r²SCAN+rVV10 predicts that tetragonal (P42/nmc) HfO2 with Si on 6.25% of the cation sites and Ce on 6.25% of the cation sites (stress-free, one quasi-random Hf28Si2Ce2O64 cell) (remark: not checked against measurements; the tetragonal cell is distorted, and is tetragonal only on average; the cell is held, and may deform if free) has a mean optical dielectric constant of 4.77.
DFT (PBEsol) predicts that (Lu, Nb) co-doped monoclinic HfO₂ (P21/c) with 3.12% Lu and 3.12% Nb on the cation sites (unstressed, disorder represented by a single Hf₃₀LuNbO₆₄ quasirandom cell) (remark: not checked against measurements) has a mean optical dielectric constant of 5.01.
hybrid DFT (HSE06) gives (Gd, Ta) co-doped monoclinic ZrO₂ (P21/c) with 12.5% Gd and 12.5% Ta on the cation sites (unstressed, disorder represented by a single Zr₂₄Gd₄Ta₄O₆₄ quasirandom cell) (remark: not checked against measurements) a mean optical dielectric constant of 4.51.
DFT (r2SCAN) gives tetragonal (P42/nmc) Hf₀.₅Zr₀.₅O₂:Sc with Sc at a cation-site fraction of 6.25% and compensating V_O at an O-site fraction of 1.56% (unstressed, disorder represented by a single Hf₁₅Zr₁₅Sc₂O₆₃ quasirandom cell) (remark: not checked against measurements) a mean optical dielectric constant of 4.87.
DFT (PBEsol) predicts that Al:ZrO₂ (polar Pca2_1, 12.5% cation substitution, adjacent cation planes ⊥ a filled in sequence, compensating vacancies on 3.12% of O sites) (fully relaxed Zr₂₈Al₄O₆₂ supercell) (remark: not checked against measurements; the polar phase is strongly distorted) has a mean optical dielectric constant of 5.24.
DFT (PBEsol) predicts that the tetragonal polymorph of HfO₂ (P42/nmc) with silicon replacing 6.25% of the host cations (film constrained in plane to the (001) net of the polar phase, biaxially strained by -1%, own lowest-energy orientation, alloy modeled by one Hf₃₀Si₂O₆₄ SQS) (remark: not checked against measurements; the tetragonal cell is distorted, and is tetragonal only on average) has a mean optical dielectric constant of 5.02.
r²SCAN+rVV10 gives tantalum and nitrogen co-doped monoclinic ZrO₂ (P21/c) with cation-site and anion-site dopant fractions of 12.5% and 6.25% respectively (unstressed, disorder represented by a single Zr₂₈Ta₄O₆₀N₄ quasirandom cell) (remark: not checked against measurements) a mean optical dielectric constant of 5.21.
DFT (r2SCAN) gives m-ZrO₂ (space group P21/c) with substitutional Y at 6.25% and Ce at 3.12% of cation sites plus charge-compensating vacancies at 1.56% of O sites (unstressed, disorder represented by a single Zr₂₉Y₂CeO₆₃ quasirandom cell) (remark: not checked against measurements) a mean optical dielectric constant of 4.84.
DFT (PBEsol) gives monoclinic (P21/c) Hf0.5Zr0.5O2 with Al on 12.5% of the cation sites and compensating vacancies on 3.12% of the O sites (stress-free, one quasi-random Hf14Zr14Al4O62 cell) (remark: not checked against measurements) a mean optical dielectric constant of 4.92.
DFT (r2SCAN) gives polar orthorhombic (Pca21) HfO2 with Gd on 6.25% of the cation sites, Ce on 3.12% of the cation sites and compensating vacancies on 1.56% of the O sites (stress-free, one quasi-random Hf29Gd2CeO63 cell) (remark: not checked against measurements) a mean optical dielectric constant of 4.74.
r²SCAN+rVV10 predicts that tetragonal (P42/nmc) HfO2 with Al on 6.25% of the cation sites and compensating vacancies on 1.56% of the O sites (clamped to the polar phase's (001) plane at +1% biaxial strain, in its own lowest orientation, one quasi-random Hf30Al2O63 cell) (remark: not checked against measurements; the tetragonal cell is distorted, and is tetragonal only on average) has a mean optical dielectric constant of 4.60.
DFT (LDA) predicts that monoclinic (P21/c) HfO2 with Ca on 3.12% of the cation sites and compensating vacancies on 1.56% of the O sites (stress-free, one quasi-random Hf31CaO63 cell) (remark: not checked against measurements) has a mean optical dielectric constant of 4.91.
DFT (LDA) predicts that (Sc, Ta) co-doped monoclinic ZrO₂ (P21/c) with 6.25% Sc and 6.25% Ta on the cation sites (unstressed, disorder represented by a single Zr₂₈Sc₂Ta₂O₆₄ quasirandom cell) (remark: not checked against measurements) has a mean optical dielectric constant of 5.34.
r²SCAN+rVV10 gives polar o-HfO₂ co-doped with cation-site Gd (6.25%) and anion-site F (3.12%) (unstressed, disorder represented by a single Hf₃₀Gd₂O₆₂F₂ quasirandom cell) (remark: not checked against measurements) a mean optical dielectric constant of 4.64.
DFT (PBEsol) predicts that tetragonal (P42/nmc) Hf₀.₅Zr₀.₅O₂:Ga with Ga at a cation-site fraction of 12.5% and compensating V_O at an O-site fraction of 3.12% (unstressed, disorder represented by a single Hf₁₄Zr₁₄Ga₄O₆₂ quasirandom cell) (remark: not checked against measurements; the tetragonal cell is distorted, and is tetragonal only on average) has a mean optical dielectric constant of 5.21.
DFT (LDA) predicts that monoclinic (P21/c) ZrO2 with Al on 6.25% of the cation sites and compensating vacancies on 1.56% of the O sites, with the dopants filling adjacent cation planes in turn, normal to the polar phase's b axis (stress-free, Zr30Al2O63 cell) (remark: not checked against measurements) has a mean optical dielectric constant of 5.16.